DFT results

At the PBE level, cubic VMn2As (Fm-3m) shows a shear modulus of 94 GPa and a Young's modulus of 248 GPa.

According to PBE, tetragonal DyNi2Si2 (I4/mmm) (remark: 4f levels left out) has a calculated band gap of 0.00 eV.

According to r2SCAN+U, monoclinic Hg2FeWO6 (C2/m) has a formation energy of -1.27 eV/atom.

At the HSE06 level, monoclinic KCuPdSe5 (P2_1/m) shows a calculated band gap of 1.80 eV.

According to r²SCAN, monoclinic GdBiNb2O8 (C2) (remark: the magnetic order is undecided) has a largest atomic moment of 6.88 μB, a magnetisation of 0.52 T and a lead of parallel spins over the best other order of 0.0 meV per magnetic atom.

At the r²SCAN level, La2SbAs (R-3m) shows a magnetic moment of 0.00 μB/atom.

According to r²SCAN, rhombohedral KCuNb2S4 (R3m) has a formation energy of -1.18 eV/atom.

According to r2SCAN+rVV10, monoclinic PaO2F (P2_1/c) has a density of 8.71 g/cm³, an energy above competing phases of 13 meV/atom and a cohesive energy of 7.27 eV/atom.

According to r2SCAN+rVV10, hexagonal Mn2CrTe3 (P6_3/mcm) has a largest atomic moment of 4.38 μB, a magnetisation of 0.33 T, a size of the spin polarisation at Fermi level of 100 % and a lead of parallel spins over the best other order of -77 meV per magnetic atom.

According to r²SCAN, Sc3CoC4 (Immm) has a shear modulus of 132 GPa and a Young's modulus of 322 GPa.

At the r²SCAN level, K2NaBiF6 (Fm-3m) shows a volume of 17.6 Å³/atom.

At the r²SCAN level, cubic Mn3IrC (Pm-3m) shows a volume of 12.0 Å³/atom.

At the r2SCAN+rVV10 level, GdBi3O6 (C2/m) shows a largest atomic moment of 6.89 μB, a magnetisation of 0.00 T and a lead of parallel spins over the best other order of -1 meV per magnetic atom.

At the r²SCAN level, cubic FeGaF6 (Fm-3m) shows a largest atomic moment of 4.05 μB, a magnetisation of 0.00 T and a lead of parallel spins over the best other order of -15 meV per magnetic atom.

According to r²SCAN, hexagonal NbTcB (P-62m) has a volume of 12.4 Å³/atom.

According to r2SCAN+rVV10, trigonal Sn2TeS6 (P-31m) has a calculated band gap of 0.97 eV.

At the PBE level, hexagonal YPt2B (P6_222) (treated as non-magnetic) shows a density of 12.33 g/cm³, a cohesive energy of 6.39 eV/atom and a states at Fermi level of 0.22 per eV per atom.

As measured, Rb2TiCl6 (Fm-3m) has a formation enthalpy of -1767 kJ/mol. According to r2SCAN+rVV10, vacancy-ordered double perovskite Rb2TiCl6 has a formation energy of -2.19 eV/atom.

According to r²SCAN, orthorhombic SmFeAl (Amm2) has a formation energy of -0.25 eV/atom.

According to r²SCAN, tetragonal Cs2NiXeF6 (I4/mmm) (treated as non-magnetic) has a density of 4.27 g/cm³ and a cohesive energy of 3.34 eV/atom.

At the PBEsol level, orthorhombic Ba2(BO3)(NO3) (Pmmn) (compare: mixture) shows a volume in PBEsol of 13.14 Å³ per atom and a formation energy in PBEsol of -2.077 eV per atom.

At the r2SCAN+rVV10 level, triclinic Ba2P2PoS5 (P1) shows a magnetic moment of 0.00 μB/atom.

Experimentally, MoF3 (R-3c) has an ordered moment of 3 μB (rhombohedral VF3 type, for Mo, approximate, neutron diffraction). At the HSE06 level, rhombohedral MoF3 (R-3c) shows a largest atomic moment of 1.71 μB and a magnetisation of 0.00 T.

According to r2SCAN+U, MnOs2O6 (P312) has a formation energy of -1.38 eV/atom.

At the r²SCAN level, URu2Si2 (I4/mmm) shows a magnetic moment of 0.47 μB/atom.

At the PBEsol level, trigonal MgGeTeO6 (P312) shows a density of 5.42 g/cm³.

At the r²SCAN level, Cr2O5 (C2/c) shows a formation energy of -1.74 eV/atom.

According to HSE06, orthorhombic ZnBe4O5 (Pna2_1) has a volume of 7.7 Å³/atom.

According to HSE06, KVMoO6 (P-1) has a calculated least direct gap of 4.15 eV.

At the r²SCAN level, orthorhombic Cs2Pd3Te4 (Fmmm) shows a calculated band gap of 0.80 eV.

At the r2SCAN+rVV10 level, Mn2GeTe3 (P63/mmc) shows a magnetic moment of 0.00 μB/atom.

At the r²SCAN level, LuMgBC2 (Cm) shows a calculated least direct gap of 1.72 eV.